Calculated properties

With HSE06, we obtain for Ni at the Ta position in θ-tantalum(III) nitride (1/18 substitution) a substitutional energy of 4.02 eV. With PET-OMAD-S (machine-learned potential), we obtain for Sb at the Ge position (4-fold site) in Ti2IrGe2 (C2/m) (1/12 substitution) a substitutional energy of 1.20 eV. Calculations on Mg at the Ga position in SC16 gallium monoarsenide (1/16 substitution) with PBEsol yield a substitutional energy of -0.13 eV. Calculations on As at the Ti position in antiferrodistortive strontium titanium trioxide (1/8 substitution) with PBEsol yield a substitutional energy of 6.56 eV. Calculations on Nb at the Sc position (4-fold site) in Sc2CrC2 (C2/m) (1/12 substitution) with PBEsol yield a substitutional energy of -0.21 eV. Calculations on Al at the Fe position in Zr3FeN (Cmcm) (1/6 substitution) with HSE06 (remark: doubtful: it includes the strain energy of another functional's geometry) yield a substitutional energy of -1.53 eV. With rev-vdW-DF2, we obtain for Fe at the Ti position in 1T-titanium(IV) selenide (1/9 substitution) a substitutional energy of 2.98 eV. With PET-OMat-S (machine-learned potential), we obtain for Zn at the Al position in In3AlAs2Sb2 (C2) (1/5 substitution) a substitutional energy of 0.50 eV. Calculations on S substituting for O in Fr2VOF5 (I4mm) (1 in 4) with r2SCAN yield a substitutional energy of 2.82 eV. Calculations on Hg substituting for In in In2Si2O7 (C2/m) (1 in 6) with GAM (remark: doubtful: it includes the strain energy of another functional's geometry) yield a substitutional energy of 4.91 eV. With HSE06, we obtain for Cu at the Rh position in Rh2Pd (I4/mmm) (1/18 substitution) a substitutional energy of -0.16 eV. With PET-OMat-S (machine-learned potential), we obtain for Zn substituting for Ni in Mg2Ni3As (R-3m) (1 in 12) a substitutional energy of 0.56 eV. Calculations on Pb at the Cu position in L11 PtCu (R-3m) (1/16 substitution) with r2SCAN yield a substitutional energy of 0.81 eV. Calculations on Ta at the Y position (next to 2 Cu, 3 S and 1 Se) in Y4CuSeS2 (P2/m) (1/16 substitution) with rev-vdW-DF2 (remark: doubtful: it includes the strain energy of another functional's geometry) yield a substitutional energy of 3.02 eV. With r²SCAN+SOC, we obtain for Pd at the Rh position (site 2 of 2) in La8Rh5Ag (I-4) (1/10 substitution) (remark: doubtful: it includes the strain energy of another functional's geometry) a substitutional energy of 0.06 eV. Calculations on Re substituting for Cd in wurtzite CdSe (P63mc) (1 in 18) with PBEsol (remark: doubtful) yield a substitutional energy of 4.47 eV.